Computed values

intermetallic Hf2RhAu (P4/mmm, #123), using the Hf2RhZn cell parameters
functional: r2SCAN+SOC
DOS near E_F (about ±0.2 eV): 0.830 states/eV per atom
average v_F: 5.079 10⁵ m/s